a 4-atom Mg cluster on bare Si(100), with buckled dimers (p(2×2)), lowest form found, unreacted with the surface | r2SCAN+rVV10 (remark: this method missed its lab check; may include a change of the surface itself) | binding energy per atom relative to isolated adatoms (positive = bound) -0.06 eV | binding energy of one atom to the rest of the adsorbed cluster, relative to an isolated adatom (positive if bound) 0.26 eV